Computed values

r2SCAN run on V3Mn [Pm-3n, cubic], neutral vanadium vacancy, 32-atom cell finished: average displacement of first-nearest-neighbor atoms away from the defect site = -0.024 Å, maximum host-atom displacement = 0.374 Å
r2SCAN run on Au4Ag4Sn [I4/mmm], neutral Ag vacancy, 27-atom cell finished: average displacement of first-nearest-neighbor atoms away from the defect site = -0.049 Å, maximum host-atom displacement = 0.193 Å
r2SCAN run on Hf3Co [Cmcm, orthorhombic], neutral Co vacancy, 24-atom cell finished: average displacement of first-nearest-neighbor atoms away from the defect site = -0.039 Å, maximum host-atom displacement = 0.071 Å
r2SCAN run on Pd6Ge2S [P31m, trigonal], neutral Ge vacancy, 27-atom cell finished: average displacement of first-nearest-neighbor atoms away from the defect site = 0.020 Å, maximum host-atom displacement = 0.390 Å
r2SCAN run on NbOsSb [F-43m], neutral Os-on-Sb antisite, 24-atom cell finished: average displacement of first-nearest-neighbor atoms away from the defect site = -0.106 Å, maximum host-atom displacement = 0.106 Å
r2SCAN run on ScRhPt2 [P4/mmm, tetragonal], neutral Sc vacancy, 32-atom cell finished: average displacement of first-nearest-neighbor atoms away from the defect site = -0.057 Å, maximum host-atom displacement = 0.066 Å
PBEsol run on Fe6B2Si [Immm, orthorhombic], neutral Si-on-B antisite defect (9-fold site), 36-atom cell finished: average displacement of first-nearest-neighbor atoms away from the defect site = 0.104 Å, maximum host-atom displacement = 0.164 Å
PBEsol run on YCoSi [P4/nmm, tetragonal], neutral Si-on-Co antisite defect, 24-atom cell finished: average displacement of first-nearest-neighbor atoms away from the defect site = 0.106 Å, maximum host-atom displacement = 0.121 Å
r2SCAN run on MgAu8Al2 [P-1, triclinic], neutral Al-on-Au antisite defect (13-fold site), 33-atom cell finished: average displacement of first-nearest-neighbor atoms away from the defect site = -0.031 Å, maximum host-atom displacement = 0.434 Å
r2SCAN run on Ba3MnNb2O9 [P-3m1, trigonal], neutral Nb vacancy, 30-atom cell finished: average displacement of first-nearest-neighbor atoms away from the defect site = 0.340 Å, maximum host-atom displacement = 0.483 Å
r2SCAN run on InAl7P5As3 [Cm], neutral Al vacancy (site 7 of 7), 32-atom cell (remark: doubtful: the cell, or its vacuum, may be too small for this result) finished: average displacement of first-nearest-neighbor atoms away from the defect site = 0.304 Å, maximum host-atom displacement = 0.908 Å
HSE06 run on SrHfV2O8 [P-1, triclinic], neutral O vacancy (site 2 of 3), 36-atom cell finished: average displacement of first-nearest-neighbor atoms away from the defect site = 0.341 Å, maximum host-atom displacement = 0.497 Å
r2SCAN run on Ra2ScWO6 [Fm-3m, cubic], neutral Ra vacancy, 40-atom cell finished: average displacement of first-nearest-neighbor atoms away from the defect site = 0.042 Å, maximum host-atom displacement = 0.053 Å
r²SCAN+D3(BJ) run on VMo2TaS8 [P3m1], neutral Ta-on-Mo antisite (site 2 of 2), 36-atom cell finished: average displacement of first-nearest-neighbor atoms away from the defect site = 0.028 Å, maximum host-atom displacement = 0.033 Å
r2SCAN run on Ti4Al3 [Cmmm, orthorhombic], neutral Al vacancy, 28-atom cell finished: average displacement of first-nearest-neighbor atoms away from the defect site = 0.002 Å, maximum host-atom displacement = 0.112 Å
r2SCAN run on Sc4RuInGa2 [R-3m], neutral Ga vacancy, 32-atom cell finished: average displacement of first-nearest-neighbor atoms away from the defect site = -0.044 Å, maximum host-atom displacement = 0.232 Å